DFT-r2SCAN predicts that the (001) surface of PrRhSi2 [Cmcm] has a work function of 3.9 eV.